Calculated properties

| Crystal | Symmetry | Functional | Remark | Formation energy from the elements [eV/atom] |
|---|---|---|---|---|
| Ba4Au | Pm-3m | SG4 | - | -0.26 |
| Zr5ScRu2Pt4 | I4mm | SG4 | - | -0.84 |
| TiV2WN4 | P3m1 | r2SCAN+SOC | - | -1.20 |
| TcAgF6 | R-3 | GGA-PBEsol | doubtful | -1.75 |